First-principles data

crystal	symmetry	theory	crystallographic density Dx [g/cc]	cohesive energy Ec [eV atom⁻¹]
Al₈SiSb₆Te	F4̄3m	r²SCAN	3.99	3.42